1T-titanium diselenide (P-3m1), +4.5% shear strain between [1-100] and [0001]; r2SCAN+D3(BJ); density of states within about 0.2 eV of the Fermi level 0.232 states/eV per atom; mean Fermi velocity 3.273 10⁵ m/s; energy relative to the unstrained cell 1.842 meV/atom; shear stress 0.557 GPa